IrTe2 [P-3m1], -0.75% biaxial strain in the (11-20) plane by rev-vdW-DF2 → DOS within ~0.2 eV of E_F 0.652 states/eV per atom, Fermi-surface average of v_F 5.115 10⁵ m/s, total energy per atom referenced to zero strain 0.735 meV per atom, mean in-plane normal stress in the tension-positive convention -0.693 GPa
HfTiRuN3 [P3m1] by optB86b-vdW → DOS within ~0.2 eV of E_F 0.440 states/eV per atom
hexagonal HfRuP, -2% (11-20) biaxial strain by PBEsol → DOS within ~0.2 eV of E_F 0.565 states/eV per atom, mean in-plane normal stress in the tension-positive convention -8.604 GPa
Ge2Se3S, isolated sheet by PW91 → DOS within ~0.2 eV of E_F 0.220 states/eV per atom
corundum-type titanium sesquioxide, +1% (10-10) biaxial strain, out-of-plane dimension fixed by GFN1-xTB (tight binding) → DOS within ~0.2 eV of E_F 1.875 states/eV per atom, total energy per atom referenced to zero strain 2.451 meV per atom, mean in-plane normal stress in the tension-positive convention 3.013 GPa
Re3Ir [I4/mmm] by r²SCAN → DOS within ~0.2 eV of E_F 0.700 states/eV per atom, Fermi-surface average of v_F 5.941 10⁵ m/s
TiRu2Cu [P4/mmm] by optB86b-vdW → DOS within ~0.2 eV of E_F 1.132 states/eV per atom, Fermi-surface average of v_F 3.347 10⁵ m/s
rock-salt LaSb [Fm-3m], at 0.5 GPa by TPSS → DOS within ~0.2 eV of E_F 0.146 states/eV per atom
ZrTiSiGe [Pmmm], +2% uniaxial strain along [001] by r²SCAN → DOS within ~0.2 eV of E_F 0.426 states/eV per atom, Fermi-surface average of v_F 4.007 10⁵ m/s
Au7Zn [P2/m], +0.75% uniaxial strain along [010] by PBE → DOS within ~0.2 eV of E_F 0.290 states/eV per atom
TiTa2Si6 [C222], +1.6% uniaxial deformation along [100] by r²SCAN → DOS within ~0.2 eV of E_F 0.221 states/eV per atom
La3Sn7 [Cmmm] by PBE → DOS within ~0.2 eV of E_F 0.505 states/eV per atom
Zn2LaTaN4 [I-4m2] by PBEsol → DOS within ~0.2 eV of E_F 0.029 states/eV per atom
TiWCo4 [F-43m] by r²SCAN → DOS within ~0.2 eV of E_F 0.816 states/eV per atom, spin polarization P close to the Fermi level -11.33 %, maximum local spin moment 1.708 Bohr magnetons
SnSi3Ge4 [P3m1], +0.5% (11-20) biaxial strain by PBE → DOS within ~0.2 eV of E_F 0.028 states/eV per atom
Ag2In2Sn [Cm], +1% biaxial strain in the (100) plane by PBE (remark: doubtful: the k-mesh, or the interpolation on it, may be too coarse) → DOS within ~0.2 eV of E_F 0.407 states/eV per atom
Sb2RuFeO6 [C2/m], at p = 20 GPa by r²SCAN → DOS within ~0.2 eV of E_F 0.333 states/eV per atom, spin polarization P close to the Fermi level -51.64 %
Pt2GeSi [P2_1/m], +1% (001) biaxial strain by r²SCAN → DOS within ~0.2 eV of E_F 0.230 states/eV per atom
BaCrSb2 [I4/mmm], at p = 6 GPa by PBEsol → DOS within ~0.2 eV of E_F 0.655 states/eV per atom, maximum local spin moment 2.829 Bohr magnetons
GaN (gallium(III) nitride) [P-6m2] by PBEsol → DOS within ~0.2 eV of E_F 0.265 states/eV per atom, Fermi-surface average of v_F 5.020 10⁵ m/s, total energy per atom referenced to the wurtzite (B4) structure 925.9 meV per atom
MnNbP2 [P-3m1], at p = 4.5 GPa by PBE → DOS within ~0.2 eV of E_F 0.558 states/eV per atom, Fermi-surface average of v_F 3.129 10⁵ m/s, spin polarization P close to the Fermi level -7.21 %, maximum local spin moment 1.910 Bohr magnetons
Cu6AlSn [Pmm2] by r2SCAN+D3(BJ) → DOS within ~0.2 eV of E_F 0.264 states/eV per atom
Au3CuBi4 [P2/m] by PBEsol → DOS within ~0.2 eV of E_F 0.405 states/eV per atom
CuAl2 (copper dialuminide) [Cmcm] by LDA → DOS within ~0.2 eV of E_F 0.333 states/eV per atom
NbWMo2 [Cmm2], +3% uniaxial strain along [100], other dimensions held by PBE → DOS within ~0.2 eV of E_F 0.510 states/eV per atom, Fermi-surface average of v_F 6.609 10⁵ m/s, total energy per atom referenced to zero strain 18.97 meV per atom, longitudinal stress in uniaxial tension (+) or compression (−) 11.71 GPa
WVSi2 [Pmm2], +2.4% biaxial strain in the (010) plane by PW91 → DOS within ~0.2 eV of E_F 0.622 states/eV per atom, Fermi-surface average of v_F 3.460 10⁵ m/s
TaSi3C4 [P3m1], -0.8% uniaxial deformation along [0001] by GFN1-xTB (tight binding) → DOS within ~0.2 eV of E_F 0.450 states/eV per atom, total energy per atom referenced to zero strain 0.753 meV per atom, longitudinal stress in uniaxial tension (+) or compression (−) -2.655 GPa
face-centered cubic copper by r²SCAN → DOS within ~0.2 eV of E_F 0.284 states/eV per atom, Fermi-surface average of v_F 11.50 10⁵ m/s, Voigt–Reuss–Hill shear modulus 56.20 GPa, Young's modulus E in the Hill approximation 151.2 GPa, elastic modulus C11 199.5 GPa, elastic modulus C12 143.8 GPa; vs experiment: shear modulus 48 GPa (bulk), Young's modulus 129.8 GPa (fcc), C11 168.3 GPa (single crystal, 298 K), C12 125 GPa (single crystal, 0 K)
MnFePt6 [P4/mmm] by RPBE → DOS within ~0.2 eV of E_F 0.797 states/eV per atom, spin polarization P close to the Fermi level 4.72 %, maximum local spin moment 3.912 Bohr magnetons
MnP-type nickel monosilicide, -0.5% uniaxial deformation along [010] by AM05 → DOS within ~0.2 eV of E_F 0.241 states/eV per atom, total energy per atom referenced to zero strain 0.035 meV per atom, longitudinal stress in uniaxial tension (+) or compression (−) -0.357 GPa
ZrN (zirconium mononitride) [P6_3/mmc] by PBE+rVV10L → DOS within ~0.2 eV of E_F 0.272 states/eV per atom
rock-salt titanium mononitride by PBE → DOS within ~0.2 eV of E_F 0.421 states/eV per atom, Fermi-surface average of v_F 7.060 10⁵ m/s, Voigt–Reuss–Hill shear modulus 188.0 GPa, Young's modulus E in the Hill approximation 460.5 GPa, elastic modulus C11 578.3 GPa, elastic modulus C12 128.9 GPa; vs experiment: shear modulus 210 GPa (polycrystal, 298 K), Young's modulus 345 GPa, C11 625 GPa (cubic), C12 165 GPa (cubic)